Simulation summary

r²SCAN on HSE06 geometries run on monoclinic gallium sesquioxide, As(O) defect, charge +2, spin 1/2, on the O site with 3 Ga at a mean 1.91 Å, about C1 symmetry, nucleus: Ga with 5 O at 1.91 to 2.07 Å and 1 As at 2.48 Å, 2.48 Å from the atom with the most spin (remark: this charge is never the stable one; the isotropic part lacks core polarization; in a test radical the isotropic part was over 25% off the all-electron value) finished: ⁶⁹Ga isotropic hyperfine coupling = 212 MHz, ⁶⁹Ga anisotropic hyperfine parameter b (A∥ = a + 2b) = 18.1 MHz